| Crystal | Space group | Theory | Remark | Electron effective mass m* [m_0] |
|---|---|---|---|---|
| Sr4Au2AsP | P2/m | HISS | doubtful | 0.27 |
| HfSn2GeO8 | P2/m, No. 10 | r2SCAN meta-GGA | - | 0.28 |
| RbGeSbI6 | P312, No. 149 | vdW-DF2 | doubtful: it relaxed to a cell whose proportions differ from the given one's by over 8% | 0.53 |
| Cd4ZnSe2Te3 | Imm2 | AM05 | - | 0.06 |
| Y2CS | P63/mmc, No. 194 | mBEEF | - | 0.30 |
| CaZr2SO8 | Cmmm, No. 65 | MS-B86bl | - | 0.87 |
| BaCa2O3 | Immm | r2SCAN meta-GGA | - | 0.61 |
| Li2RaPbSe4 | I-42m, No. 121 | MS0 | - | 0.45 |
| CsBaBr3 | I4/mcm | r2SCAN meta-GGA | - | 0.40 |
| CaZn2O3 | Immm, No. 71 | DFT (PBEsol) | - | 0.27 |
| GaAl3PSb3 | Cm, No. 8 | DFT (PBEsol) | - | 0.09 |
| HfThSi2O8 | I-4m2, No. 119 | DFT (PBEsol) | - | 1.70 |
| BaPbTe2 | R-3m, No. 166 | DFT (PBEsol) | - | 0.20 |
| AgInGa4Te4Se4 | P-42m, No. 111 | r2SCAN meta-GGA | - | 0.13 |
| Mg2PH | R-3m, No. 166 | TM | - | 0.42 |
| AlPS2Se2 | P1 | r²SCAN+SOC | - | 0.77 |
| NaAg2ScCl6 | R-3 | DFT (PBEsol) | doubtful | 2.16 |
| Sr2PdPtH8 | C2/m | HSE12+SOC | - | 0.32 |
| calcium indate | Fd-3m, No. 227 | DFT (PBEsol) | - | 0.30 |
| Sr4O2SBr2 | C2/m, No. 12 | DFT (PBEsol) | - | 0.35 |
| Zn3Cd3Se2Te4 | P3m1, No. 156 | TASK | - | 0.17 |
| Al4SeS3Cl4 | P3m1, No. 156 | rVV10 | - | 0.30 |
| Sr2CdSe3 | Immm, No. 71 | TM | - | 0.19 |
| Zn6MgS6Se | R3m, No. 160 | r2SCAN meta-GGA | - | 0.19 |